Computed values

clean m-ZrO2(001), surface Zr atom (bonded to 4 O, and to Cl of the adsorbate; 0.9 Å below the adsorbate-free surface's top heavy atom) beside reacted SiMe3Cl (split into C3H9Si (on O) and Cl (on Zr)), adsorbed at an areal density of 0.93/nm² | PBEsol ΔSCF on r2SCAN+rVV10 geometries (remark: its lab check passed, but had no case like this; the surface is metastable, as it has a lower form; other products may be lower; less sure for a transition metal in a compound) | EB(Zr 3d5/2) − EB(substrate Zr 3d5/2) -0.02 eV